r2SCAN on r2SCAN+rVV10 geometries gives a slab model of the orthorhombic Pca21 Hf₀.₅Zr₀.₅O₂ (101) surface (free-standing, 8 cation layers) (polarized along c, alternating planes of hafnium and zirconium, ion pairs added at 1 per 37 Å², Cl⁻ on the positive face and H⁺ on the negative face) (remark: not checked against measurements) an E_surf (mean of both faces, relative to the crystal and free HCl at 0 K) of 1.2 J/m^2, an energy with respect to the bulk monoclinic (P21/c) phase and isolated HCl at 0 K of 389.9 meV per cation, an energy of the parent bulk crystal relative to the bulk monoclinic (P21/c) phase of 54.6 meV per cation and a ΔE per surface charge pair added by HCl uptake, vs. the bare slab (negative if favorable) of -3.598 eV.
one-shot HSE06 on r2SCAN+rVV10 orbitals and geometries predicts that a free-standing (001) film of 12 cation layers cut from polar orthorhombic (Pca21) ZrO2 (polar axis c, with 2 H2O taken up on each face and 1 × (H⁺ taken off on the positive face and H⁺ added on the negative face) per 27 Å² cell) (remark: not checked against measurements) has an E_surf (mean of both faces, relative to the crystal and free H2O at 0 K) of -0.1 J/m^2, an energy with respect to the bulk monoclinic (P21/c) phase and isolated H₂O at 0 K of 50.3 meV per cation and an energy of the parent bulk crystal relative to the bulk monoclinic (P21/c) phase of 62.4 meV per cation.
LDA on r2SCAN+rVV10 geometries gives a freestanding (211)-oriented antipolar Pbca HfO₂ thin film with a thickness of 3 cation layers (Miller indices referred to a 10.0 × 5.2 × 5.0 Å cell, clean surface) (remark: not checked against measurements) an E_surf (mean of both faces) of 1.6 J/m^2, an energy above the bulk monoclinic (P21/c) polymorph of 751.5 meV per cation, an energy of the parent bulk crystal relative to the bulk monoclinic (P21/c) phase of 28.9 meV per cation and a vacuum-level difference ΔE_vac between the two sides (absolute value) of 0.00 eV.